Computed values

Q: What does LAK on r2SCAN geometries give for an In atom (neighbours O at 2.05, 2.09, 2.11, 2.15 and 2.49 Å; nearest metal Ga at 3.04 Å; 3.69 Å from the defect) at an O vacancy holding one H (charge 0; as H on metal; the missing O was bonded to 2 In and 1 Zn; nearest metals Zn at 1.9 Å, In at 2.2 Å, In at 2.2 Å, In at 3.2 Å and Zn at 3.2 Å) in amorphous InGaZnO4 of low density (5.53 g/cm³) (remark: not checked against measurements; a learned potential made the glass; it may ionize in a larger cell; the isotropic part lacks core polarization; this form is never the stable one in HSE06)?
A: The isotropic ¹¹⁵In hyperfine coupling is 52.7 MHz, the principal ¹¹⁵In hyperfine value (smallest in size) is 51.2 MHz, the principal ¹¹⁵In hyperfine value (middle in size) is 51.4 MHz and the principal ¹¹⁵In hyperfine value (largest in size) is 55.5 MHz.